{"formula": "rutile tin dioxide", "sg": "P42/mnm, #136", "case": "Fe interstitial (Fe_i), charge +3, 5 unpaired electrons", "xc": "GGA-PBEsol", "remark": "rough, as an atom is too loosely held to be harmonic", "Fe–O stretching force constant for the 2 nearest O neighbors [eV/Å²]": 10.6, "Fe–O stretching force constant for the 3rd to 6th nearest O atoms [eV/Å²]": 1.2}
{"formula": "MgO", "sg": "Fm-3m", "case": "interstitial Fe, charge +2, 4 unpaired electrons", "xc": "r²SCAN", "remark": "rough, as an atom is too loosely held to be harmonic", "Fe–O stretching force constant for the 2 nearest O neighbors [eV/Å²]": 21.1, "Fe–O stretching force constant for the 3rd to 4th nearest O atoms [eV/Å²]": 3.3, "Fe–Mg stretching force constant for the 2 nearest Mg neighbors [eV/Å²]": 12.2}